Relaxed structures from a DFT study of Ru on Si's site at the 90° Shockley partial in Si (Fd-3m)

They can include metastable forms and reference structures, such as a clean host or a free molecule. Learned potentials proposed many of the starting structures, and made any amorphous part.

The defect in the dipole's cell (RuSi575, charge +2), relaxed in r2SCAN:
576
Lattice="18.8602 -18.9094 0.0129 21.0645 18.9094 -0.0214 0 0 15.3992" pbc="T T T"
Si 19.631 -16.149 0.024
Si 21.825 -15.354 0.023
Si 15.066 -12.985 0.019
Si 21.729 -12.994 0.015
Si 17.289 -12.197 0.019
Si 23.917 -12.172 0.011
Si 10.552 -9.858 0.019
Si 17.26 -9.829 0.014
Si 23.887 -9.83 0.006
Si 19.487 -9.049 0.011
Si 19.523 -6.684 0.012
Si 28.315 -5.984 0.003
Si 8.259 -5.885 0.013
Si 15.07 -5.891 0.006
Si 21.753 -5.897 0.007
Si 28.323 -3.655 0.004
Si 34.752 -3.579 0.018
Si 8.181 -3.512 0.002
Si 15.171 -3.525 0.005
Si 21.873 -3.535 0.012
Si 30.52 -2.916 0.041
Si 3.672 -2.762 0.025
Si 17.446 -2.751 0.004
Si 24.115 -2.75 0.004
Si 17.755 -0.4 0.014
Si 36.588 -0.403 0.029
Si 1.066 0.395 0.039
Si 19.999 0.399 -0.001
Si 34.004 2.739 0.029
Si 7.338 2.786 0.004
Si 20.278 2.752 0.007
Si 13.75 2.894 0.015
Si 22.531 3.538 0.01
Si 15.958 3.608 0.005
Si 36.221 3.558 0.006
Si 29.399 5.783 0.046
Si 16.018 5.946 0.006
Si 22.632 5.901 0.006
Si 18.228 6.716 0.001
Si 24.879 6.666 0.013
Si 31.62 6.654 0.009
Si 24.901 9.038 0.007
Si 18.245 9.067 0.004
Si 13.843 9.83 0.013
Si 27.135 9.82 0.018
Si 20.455 9.851 -0.001
Si 13.81 12.165 0.037
Si 20.413 12.212 -0.001
Si 27.104 12.199 0.005
Si 15.993 12.981 0.001
Si 22.627 12.993 -0.001
Si 22.522 15.355 -0.001
Si 18.066 16.15 0.003
Si 3.333 -0.402 0.087
Si 7.625 0.423 0.077
Si 34.33 0.376 0.053
Si 29.419 3.364 0.114
Si 13.354 0.612 0.263
Si 30.647 -0.604 0.375
Si 11.138 0.613 1.256
Si 11.719 -3.424 1.808
Si 10.58 2.864 1.76
Si 16.313 -16.132 1.948
Si 18.521 -15.341 1.949
Si 18.418 -12.98 1.942
Si 25.019 -12.964 1.923
Si 13.909 -12.233 1.944
Si 20.629 -12.195 1.938
Si 13.899 -9.845 1.933
Si 20.598 -9.833 1.934
Si 27.181 -9.826 1.903
Si 16.136 -9.051 1.94
Si 29.401 -9.102 1.92
Si 9.434 -9.039 1.946
Si 22.809 -9.036 1.932
Si 29.388 -6.784 1.923
Si 16.17 -6.675 1.941
Si 22.847 -6.679 1.931
Si 9.435 -6.635 1.933
Si 18.416 -5.9 1.935
Si 25.068 -5.895 1.921
Si 11.687 -5.822 1.871
Si 18.526 -3.535 1.939
Si 25.188 -3.533 1.925
Si 33.656 -2.762 1.93
Si 14.058 -2.699 1.909
Si 20.778 -2.747 1.926
Si 27.419 -2.75 1.948
Si 33.031 -0.46 1.872
Si 21.082 -0.395 1.911
Si 23.366 0.381 1.858
Si 37.683 0.414 1.925
Si 23.657 2.734 1.917
Si 4.07 2.757 1.938
Si 16.976 2.759 1.935
Si 32.749 3.433 1.934
Si 19.203 3.548 1.931
Si 25.959 3.464 1.917
Si 6.227 3.602 1.907
Si 12.716 3.728 1.919
Si 26.012 5.848 1.922
Si 32.741 5.832 1.929
Si 19.304 5.907 1.927
Si 12.735 6.035 1.928
Si 14.949 6.745 1.93
Si 21.53 6.695 1.927
Si 8.341 6.761 1.861
Si 28.276 9.017 1.938
Si 14.947 9.076 1.937
Si 21.558 9.059 1.927
Si 23.785 9.84 1.927
Si 17.147 9.86 1.926
Si 17.1 12.209 1.925
Si 23.754 12.208 1.926
Si 19.299 12.997 1.923
Si 25.979 13.002 1.929
Si 19.187 15.351 1.918
Si 21.382 16.145 1.92
Si 21.057 18.505 1.931
Si 31.569 -5.986 1.985
Si 31.526 -3.653 2.01
Si 4.826 -3.539 1.953
Si 7.053 -2.71 1.959
Si 14.536 -0.371 2.01
Si 28.124 -0.442 1.979
Si 4.467 0.408 2.006
Si 16.755 0.403 1.96
Si 30.547 2.364 2.027
Si 28.272 6.613 1.959
Si 6.782 -0.344 2.111
Ru 30.61 0.026 2.525
Si 11.235 -0.343 3.465
Si 26.662 0.328 3.712
Si 34.278 0.395 3.746
Si 9.471 3.678 3.696
Si 26.091 -9.069 3.835
Si 12.777 -9.025 3.849
Si 26.097 -6.738 3.847
Si 12.792 -6.627 3.827
Si 28.315 -6.036 3.85
Si 34.765 -3.561 3.848
Si 21.864 -3.542 3.844
Si 24.094 -2.756 3.835
Si 10.658 -2.649 3.756
Si 24.396 -0.409 3.788
Si 36.572 -0.399 3.811
Si 13.69 2.782 3.825
Si 33.999 2.754 3.835
Si 22.544 3.534 3.836
Si 36.223 3.554 3.85
Si 22.642 5.902 3.844
Si 9.449 6.003 3.764
Si 18.211 6.693 3.849
Si 24.891 6.672 3.838
Si 11.644 6.77 3.848
Si 18.234 9.048 3.846
Si 24.918 9.052 3.844
Si 20.446 9.84 3.85
Si 20.406 12.201 3.847
Si 27.148 12.246 3.848
Si 15.999 12.995 3.847
Si 22.617 12.984 3.848
Si 22.506 15.344 3.844
Si 18.08 16.159 3.835
Si 19.638 -16.143 3.875
Si 21.831 -15.345 3.874
Si 15.07 -12.99 3.865
Si 21.729 -12.991 3.864
Si 17.292 -12.202 3.866
Si 23.925 -12.196 3.857
Si 10.55 -9.865 3.866
Si 17.264 -9.836 3.861
Si 23.889 -9.85 3.854
Si 19.488 -9.054 3.857
Si 19.524 -6.691 3.854
Si 15.054 -5.865 3.864
Si 21.749 -5.9 3.85
Si 8.321 -5.805 3.866
Si 28.338 -3.727 3.851
Si 15.13 -3.489 3.87
Si 8.307 -3.39 3.857
Si 3.648 -2.769 3.868
Si 30.449 -2.776 3.928
Si 17.425 -2.739 3.863
Si 3.319 -0.408 3.877
Si 17.738 -0.389 3.918
Si 1.084 0.404 3.856
Si 13.435 0.425 3.902
Si 20.013 0.398 3.863
Si 27.053 2.667 3.868
Si 20.289 2.752 3.85
Si 7.295 2.889 3.858
Si 29.402 3.325 3.9
Si 15.906 3.556 3.853
Si 29.392 5.762 3.883
Si 15.995 5.91 3.853
Si 31.616 6.642 3.854
Si 11.636 9.09 3.853
Si 13.848 9.838 3.863
Si 27.157 9.851 3.852
Si 13.821 12.168 3.881
Si 7.696 0.598 4.127
Si 29.717 -0.568 4.619
Si 9.903 0.601 5.126
Si 27.584 -0.647 5.619
Si 10.447 2.846 5.629
Si 11.709 -3.433 5.741
Si 33.408 -0.401 5.741
Si 23.353 0.398 5.734
Si 37.69 0.408 5.735
Si 8.357 6.745 5.712
Si 16.299 -16.141 5.799
Si 18.51 -15.353 5.802
Si 18.409 -12.992 5.794
Si 25.02 -12.947 5.796
Si 13.941 -12.195 5.789
Si 20.619 -12.209 5.791
Si 20.581 -9.851 5.786
Si 13.914 -9.82 5.774
Si 27.193 -9.829 5.756
Si 22.789 -9.066 5.778
Si 29.401 -9.065 5.787
Si 9.43 -9.046 5.79
Si 16.149 -9.041 5.783
Si 16.181 -6.673 5.778
Si 22.807 -6.72 5.779
Si 29.396 -6.742 5.794
Si 9.432 -6.645 5.788
Si 25.015 -5.959 5.771
Si 18.425 -5.9 5.778
Si 31.583 -5.947 5.804
Si 11.679 -5.83 5.765
Si 4.811 -3.554 5.784
Si 25.068 -3.627 5.775
Si 31.557 -3.607 5.826
Si 18.54 -3.539 5.775
Si 27.273 -2.938 5.763
Si 33.699 -2.762 5.78
Si 7.023 -2.71 5.774
Si 14.019 -2.694 5.817
Si 20.792 -2.746 5.77
Si 21.101 -0.396 5.771
Si 4.307 0.403 5.831
Si 16.6 0.408 5.841
Si 4.074 2.77 5.787
Si 16.964 2.753 5.78
Si 23.628 2.75 5.769
Si 19.2 3.54 5.77
Si 25.906 3.508 5.758
Si 32.862 3.528 5.793
Si 6.236 3.625 5.802
Si 12.662 3.58 5.753
Si 12.705 5.925 5.758
Si 19.303 5.903 5.773
Si 25.992 5.878 5.769
Si 32.784 5.898 5.78
Si 28.253 6.631 5.78
Si 14.916 6.702 5.775
Si 21.532 6.685 5.769
Si 14.932 9.046 5.783
Si 28.268 9.027 5.776
Si 21.558 9.05 5.771
Si 17.139 9.832 5.768
Si 23.786 9.828 5.77
Si 17.104 12.182 5.759
Si 23.749 12.197 5.769
Si 19.297 12.993 5.77
Si 25.972 12.989 5.771
Si 19.191 15.353 5.763
Si 21.389 16.147 5.769
Si 21.09 18.512 5.76
Si 6.518 -0.377 5.889
Si 14.276 -0.334 5.946
Si 30.637 2.701 5.881
Si 31.218 0.4 6.154
Si 9.809 -0.376 7.315
Si 10.406 -2.683 7.599
Si 26.706 0.347 7.585
Si 34.491 0.387 7.645
Si 9.466 3.67 7.587
Si 9.441 5.993 7.639
Si 19.636 -16.148 7.727
Si 21.829 -15.351 7.725
Si 15.067 -12.985 7.72
Si 21.732 -12.991 7.716
Si 17.289 -12.197 7.72
Si 23.92 -12.167 7.712
Si 10.548 -9.858 7.719
Si 17.258 -9.831 7.714
Si 23.893 -9.823 7.706
Si 19.483 -9.051 7.71
Si 12.783 -9.046 7.7
Si 26.102 -9.045 7.681
Si 12.813 -6.662 7.676
Si 19.514 -6.687 7.71
Si 26.12 -6.705 7.695
Si 8.258 -5.884 7.712
Si 15.069 -5.892 7.705
Si 21.74 -5.902 7.704
Si 28.333 -5.941 7.713
Si 28.372 -3.598 7.722
Si 34.792 -3.618 7.68
Si 8.18 -3.512 7.702
Si 15.172 -3.525 7.703
Si 21.847 -3.54 7.707
Si 3.671 -2.764 7.724
Si 17.446 -2.751 7.7
Si 24.078 -2.756 7.697
Si 17.759 -0.401 7.707
Si 24.417 -0.407 7.651
Si 36.701 -0.401 7.684
Si 1.07 0.396 7.748
Si 20.004 0.399 7.682
Si 27.025 2.701 7.671
Si 34.011 2.725 7.723
Si 7.338 2.786 7.704
Si 20.276 2.752 7.7
Si 13.753 2.892 7.713
Si 29.335 3.441 7.738
Si 22.528 3.539 7.695
Si 15.963 3.606 7.702
Si 36.224 3.56 7.713
Si 29.363 5.833 7.717
Si 16.021 5.945 7.701
Si 22.63 5.901 7.699
Si 11.648 6.736 7.677
Si 18.232 6.715 7.698
Si 24.876 6.668 7.698
Si 31.608 6.652 7.702
Si 24.899 9.039 7.7
Si 11.642 9.058 7.682
Si 18.246 9.067 7.698
Si 13.842 9.842 7.701
Si 20.458 9.848 7.697
Si 27.135 9.816 7.704
Si 13.812 12.182 7.718
Si 20.415 12.208 7.696
Si 27.103 12.196 7.699
Si 16.012 12.955 7.683
Si 22.628 12.99 7.697
Si 22.521 15.353 7.697
Si 18.093 16.144 7.691
Si 30.579 -2.844 7.81
Si 3.334 -0.403 7.791
Si 7.622 0.423 7.779
Si 13.361 0.61 7.963
Si 31.116 -0.608 8.337
Si 11.143 0.611 8.954
Si 33.304 -0.593 9.398
Si 11.722 -3.422 9.508
Si 10.583 2.862 9.458
Si 18.415 -12.985 9.642
Si 25.019 -12.966 9.623
Si 13.893 -12.247 9.642
Si 20.625 -12.2 9.638
Si 13.889 -9.855 9.632
Si 20.591 -9.84 9.633
Si 27.182 -9.828 9.602
Si 16.128 -9.058 9.64
Si 29.402 -9.106 9.616
Si 9.431 -9.035 9.645
Si 22.8 -9.046 9.631
Si 29.394 -6.789 9.619
Si 16.163 -6.681 9.642
Si 22.827 -6.693 9.629
Si 9.435 -6.632 9.632
Si 18.408 -5.904 9.636
Si 25.041 -5.915 9.618
Si 11.687 -5.82 9.571
Si 25.13 -3.562 9.622
Si 18.516 -3.538 9.64
Si 33.732 -2.883 9.623
Si 27.343 -2.792 9.644
Si 14.062 -2.697 9.609
Si 20.764 -2.749 9.628
Si 21.045 -0.395 9.62
Si 27.579 -0.432 9.589
Si 23.305 0.395 9.577
Si 37.68 0.407 9.64
Si 23.627 2.744 9.619
Si 4.07 2.756 9.64
Si 16.982 2.76 9.634
Si 32.728 3.397 9.636
Si 19.21 3.547 9.632
Si 25.917 3.495 9.618
Si 6.226 3.6 9.608
Si 12.719 3.726 9.617
Si 32.717 5.812 9.625
Si 19.306 5.908 9.628
Si 25.994 5.871 9.623
Si 12.738 6.033 9.624
Si 14.952 6.744 9.622
Si 21.534 6.691 9.628
Si 8.341 6.758 9.559
Si 28.268 9.034 9.636
Si 14.95 9.075 9.625
Si 21.559 9.056 9.628
Si 23.787 9.835 9.628
Si 17.151 9.855 9.624
Si 17.106 12.201 9.624
Si 23.752 12.205 9.628
Si 19.303 12.992 9.622
Si 25.979 12.996 9.629
Si 19.192 15.347 9.619
Si 21.385 16.143 9.622
Si 21.056 18.503 9.642
Si 16.314 -16.139 9.651
Si 18.52 -15.345 9.651
Si 31.586 -6.018 9.69
Si 31.565 -3.698 9.73
Si 4.824 -3.543 9.654
Si 7.05 -2.711 9.66
Si 14.547 -0.37 9.711
Si 4.459 0.406 9.715
Si 16.771 0.403 9.662
Si 30.379 2.659 9.72
Si 28.251 6.639 9.653
Si 6.776 -0.346 9.814
Si 29.769 0.357 9.952
Si 11.24 -0.343 11.163
Si 34.206 0.345 11.434
Si 9.472 3.674 11.394
Si 26.083 -9.08 11.532
Si 12.775 -9.024 11.549
Si 26.082 -6.753 11.541
Si 12.792 -6.626 11.527
Si 28.297 -6.056 11.536
Si 28.315 -3.751 11.541
Si 21.845 -3.546 11.549
Si 24.068 -2.758 11.541
Si 10.659 -2.648 11.455
Si 24.301 -0.402 11.529
Si 36.524 -0.411 11.514
Si 26.514 0.372 11.495
Si 33.975 2.716 11.538
Si 13.693 2.782 11.525
Si 36.202 3.538 11.543
Si 9.449 5.998 11.461
Si 11.644 6.763 11.545
Si 11.636 9.081 11.548
Si 22.501 15.343 11.55
Si 18.088 16.153 11.543
Si 19.635 -16.148 11.577
Si 21.828 -15.35 11.574
Si 15.057 -13.004 11.562
Si 21.725 -12.996 11.564
Si 17.282 -12.212 11.564
Si 23.921 -12.203 11.556
Si 10.547 -9.862 11.565
Si 23.882 -9.857 11.553
Si 17.257 -9.844 11.56
Si 19.482 -9.06 11.557
Si 19.516 -6.696 11.555
Si 15.054 -5.865 11.565
Si 21.739 -5.905 11.551
Si 8.321 -5.804 11.567
Si 34.791 -3.598 11.579
Si 15.132 -3.488 11.572
Si 8.307 -3.39 11.557
Si 3.645 -2.772 11.571
Si 17.426 -2.738 11.569
Si 3.306 -0.412 11.587
Si 17.744 -0.388 11.632
Si 1.062 0.397 11.577
Si 13.44 0.425 11.601
Si 20.022 0.397 11.591
Si 26.991 2.701 11.576
Si 20.291 2.752 11.56
Si 7.296 2.886 11.558
Si 22.544 3.534 11.556
Si 15.909 3.557 11.552
Si 29.356 5.836 11.606
Si 15.996 5.913 11.551
Si 22.642 5.902 11.554
Si 31.608 6.645 11.557
Si 18.212 6.695 11.551
Si 24.891 6.672 11.556
Si 18.233 9.051 11.552
Si 24.917 9.052 11.552
Si 13.855 9.809 11.561
Si 20.446 9.84 11.552
Si 27.157 9.848 11.563
Si 13.835 12.13 11.58
Si 20.403 12.201 11.552
Si 27.147 12.244 11.553
Si 16.008 12.966 11.559
Si 22.616 12.982 11.551
Si 30.451 -2.889 11.651
Si 29.316 3.446 11.659
Si 7.698 0.595 11.826
Si 29.869 -0.645 12.103
Si 9.906 0.601 12.824
Si 27.715 -0.626 13.223
Si 10.448 2.845 13.328
Si 11.709 -3.432 13.441
Si 27.286 -2.909 13.443
Si 8.354 6.737 13.41
Si 16.284 -16.15 13.496
Si 18.499 -15.36 13.498
Si 18.402 -12.997 13.492
Si 25.017 -12.952 13.495
Si 13.937 -12.198 13.486
Si 20.614 -12.212 13.489
Si 20.58 -9.852 13.485
Si 13.913 -9.822 13.472
Si 27.187 -9.84 13.453
Si 22.788 -9.065 13.476
Si 29.396 -9.082 13.481
Si 9.431 -9.045 13.493
Si 16.149 -9.043 13.483
Si 29.386 -6.763 13.481
Si 16.182 -6.674 13.479
Si 22.809 -6.716 13.477
Si 9.433 -6.645 13.488
Si 25.019 -5.951 13.465
Si 31.591 -6.022 13.508
Si 18.426 -5.9 13.481
Si 11.68 -5.829 13.465
Si 31.561 -3.704 13.514
Si 4.811 -3.555 13.485
Si 25.079 -3.613 13.466
Si 18.542 -3.539 13.483
Si 33.674 -2.785 13.485
Si 7.024 -2.711 13.474
Si 14.019 -2.693 13.518
Si 20.795 -2.746 13.483
Si 21.117 -0.397 13.511
Si 33.35 -0.429 13.487
Si 4.309 0.402 13.53
Si 16.598 0.411 13.547
Si 23.38 0.393 13.514
Si 37.611 0.39 13.464
Si 23.636 2.747 13.493
Si 4.073 2.768 13.487
Si 16.963 2.756 13.483
Si 19.199 3.541 13.478
Si 25.915 3.503 13.507
Si 32.855 3.524 13.489
Si 6.236 3.621 13.501
Si 12.662 3.58 13.452
Si 12.705 5.925 13.459
Si 19.302 5.904 13.477
Si 25.996 5.875 13.493
Si 32.781 5.895 13.478
Si 28.252 6.637 13.53
Si 14.917 6.697 13.478
Si 21.532 6.687 13.476
Si 14.933 9.039 13.49
Si 28.268 9.031 13.497
Si 21.558 9.051 13.475
Si 17.137 9.834 13.479
Si 23.785 9.828 13.476
Si 17.099 12.185 13.484
Si 23.748 12.197 13.473
Si 19.293 12.996 13.476
Si 25.972 12.988 13.474
Si 19.184 15.358 13.478
Si 21.382 16.148 13.477
Si 21.041 18.508 13.477
Si 6.52 -0.378 13.588
Si 14.274 -0.332 13.648
Si 30.621 2.719 13.558
Si 31.134 0.401 13.711
Si 9.811 -0.376 15.013
Si 10.407 -2.683 15.299
Si 9.466 3.67 15.287
Si 9.439 5.992 15.339
Si 26.095 -9.059 15.379
Si 12.786 -9.045 15.4
Si 12.814 -6.661 15.376
Si 26.104 -6.723 15.391
Si 24.582 -0.423 15.382
Si 26.99 0.282 15.353
Si 27.104 2.659 15.387
Si 11.646 6.736 15.378
Si 11.639 9.059 15.383
